Computed values

formula; space group; case; theory; remark; result
LaYAl2O6 (lanthanum yttrium aluminum oxide); I-42m, No. 121; on the lattice of LaBiAl2O6; PBEsol; doubtful; hole mass (harmonic mean over directions) 1.098 m_e
Zr2GeSi3; C2; -; r2SCAN; -; mean distance from the Zr site to its 10 nearest neighbours 2.860 Å